With DFT (PBEsol), we obtain for BaHfBi2 [R-3m] an elastic Debye temperature θD of 167.4 K. With hybrid DFT (HSE06), we obtain for hexagonal Al3In2RhY3 [P-62m] a computed bandgap energy of 0.00 eV. With hybrid DFT (HSE06), we obtain for triclinic YCdRbBr5Cl [P1] a highest Gamma-point phonon wavenumber of the calculated cell of 245.3 cm⁻¹ and an excess enthalpy over a mechanical mixture of P312 RbCdYBr6 and P312 RbCdYCl6 of -0.292 meV/atom. Calculations on TaPtSe3Te [Cm] (-2.4% biaxial strain in the (100) plane) with r²SCAN+D3(BJ) yield a largest Ta–ligand distance in the first coordination shell of 2.985 Å and a strain perpendicular to the (100) plane of 2.550 %. Calculations on AlHfPtPd [F-43m] with DFT (PBEsol) yield a formation energy per atom of -0.95 eV per atom. With DFT (PBEsol), we obtain for tetragonal CoMo [P4/mmm] a mean density of states in a window of roughly ±0.2 eV centred on EF of 0.638 states/eV per atom and a Fermi-surface average of vF of 5.316 10⁵ m/s. Calculations on cubic Mo4ZrNb [F-43m] with PBEsol+SOC yield a mean density of states in a window of roughly ±0.2 eV centred on EF of 0.740 states/eV per atom. With r²SCAN+D3(BJ), we obtain for Cs4Sn4BrCl11 [Pm] (remark: doubtful) a harmonic mean of the directional hole effective masses of 2.976 mₑ. Calculations on rhombohedral CaSb2TiO6 [R3] with DFT (r2SCAN) yield an εs of 13.3. Calculations on tetragonal AlLi2F5 [P4/mmm] with DFT-LDA yield a computed bandgap energy of 5.95 eV. With DFT (r2SCAN), we obtain for hexagonal VNbP [P-62m] (remark: doubtful) a ρ(300 K) of 91.2 micro-ohm cm. With DFT (r2SCAN), we obtain for Ti2Co [I4/mcm] a mean density of states in a window of roughly ±0.2 eV centred on EF of 1.118 states/eV per atom. With hybrid DFT (HSE06), we obtain for cubic Cu4NbZn [F-43m] (in the MgNbCu4 lattice) a mean density of states in a window of roughly ±0.2 eV centred on EF of 0.593 states/eV per atom. Calculations on orthorhombic AuLuSrS3 [Cmcm] with DFT (r2SCAN) yield an average electronic part of the relative permittivity of 6.444 and a zero-frequency electronic refractive index (directional average) of 2.538. With DFT (r2SCAN), we obtain for BeHg4Se5 [I-4] (-2% biaxial strain in the (001) plane) (remark: without LO-TO splitting) a highest-frequency Γ mode without LO–TO splitting of 446 cm⁻¹. Calculations on rhombohedral Au2NiIr2 [R-3m] with hybrid DFT (HSE06) yield an atomic volume of 15.0 Å3/atom.